Crystal & Space group & Case & Theory & Remark & Top optical phonon [cm⁻¹] \\
\hline
Ge$_2$STe & #31 & - & rVV10 & without LO-TO splitting & 286 \\
Ti$_2$Tl & #139 & - & DFT (r2SCAN) & without LO-TO splitting & 272 \\
CaPt$_2$SnTi & #119 & - & hybrid DFT (HSE06) & without LO-TO splitting & 240 \\
zinc hexafluorostannate & #148 & - & hybrid DFT (HSE06) & without LO-TO splitting & 636 \\
AlB$_3$GaN$_5$ & #160 & at 5 GPa & PET-OMAD-S (machine-learned potential) & without LO-TO splitting & 1218 \\
BaRuAs & P4/nmm & on the lattice of BaRuP & MACE-MPA-0 (machine-learned potential) & without LO-TO splitting & 255 \\
AuGaHf & #216 & - & PET-OMat-S (machine-learned potential) & without LO-TO splitting & 167 \\
Ca$_3$O$_8$Sn$_2$Sr & #6 & - & MACE-MPA-0 (machine-learned potential) & without LO-TO splitting & 572 \\
Cd$_2$Rh$_3$Sb & #164 & - & SevenNet-l3i5 (machine-learned potential) & without LO-TO splitting & 172 \\
NiAs-type CrTe & P63/mmc & - & DFT (PBEsol) & without LO-TO splitting & 229 \\
MgLu3Y2 & P4/mmm & - & DFT (r2SCAN) & without LO-TO splitting & 215 \\
Pb$_4$S$_3$Se$_3$Zn$_2$ & #156 & - & DFT (PBEsol) & without LO-TO splitting & 292 \\
Li5Pt & P-62m & - & HISS+SOC & without LO-TO splitting & 460 \\
NaAlS2 & P-4m2 & - & GAM & without LO-TO splitting & 469 \\
BiOSe & #139 & - & DFT (PBEsol) & without LO-TO splitting & 389 \\
Na3SbS2Se2 & Fmm2 & - & DFT (r2SCAN) & without LO-TO splitting & 381 \\